Calculated properties

crystal & case & method & remark & Si segregation energy relative to the slab centre (negative if favourable) [eV per Si] \\
\hline
free-standing (111) slab of polar orthorhombic (Pca21) Hf$_{0.5}$Zr$_{0.5}$O$_2$ with 6 cation layers & polar axis c, Hf and Zr in alternate planes, 1×2 cell, with 2 × (OH⁻ added on the positive face and H⁺ added on the negative face), doped with 1 Si for Hf per 91 Å² cell, dopants in the outermost cation layer at the polarization's positive face & LDA on r²SCAN+rVV10 geometries & the same calculation in r2SCAN+rVV10 missed its lab check; includes a lasting rearrangement of the host & -1.619 \\